Calculated properties

Within rev-vdW-DF2, CH<sub>2</sub>C(CH)N on the Ni/Si-terminated NiSi(010) surface (b < a < c setting) is found to have a net Bader charge on the adsorbate of -2.23 e, a work function change on adsorption (one adsorbate per 1.16 nm²) of -0.41 eV and a highest harmonic wavenumber of the adsorbate of 3139 cm-1.
HNMe2 adsorbed on Si(100)-(2×1), with one OH and one H on each dimer, and every OH on the same side of the row (undissociated, 0.85 molecules/nm²) was studied in r2SCAN+rVV10, where its net Bader charge on the adsorbate equals 0.09 e and its vacuum level shift on adsorption equals -0.41 eV.
Si<sub>2</sub>Cl<sub>6</sub> on Cl-terminated Si<sub>0.5</sub>Ge<sub>0.5</sub>(100)-(2×1), with one Cl per dimer atom (undissociated, 0.82 molecules/nm²) was studied in r2SCAN+rVV10 (remark: one random arrangement of the alloy), where its net Bader charge on the adsorbate equals 0.00 e and its vacuum level shift on adsorption equals 0.06 eV.
CH<sub>2</sub>CHCH adsorbed on the Al-terminated θ-CuAl<sub>2</sub>(001) surface was studied in rev-vdW-DF2, where its net Bader charge on the adsorbate equals -1.59 e, its work function change on adsorption (one adsorbate per 1.46 nm²) equals -0.20 eV and its highest harmonic wavenumber of the adsorbate equals 3068 cm-1.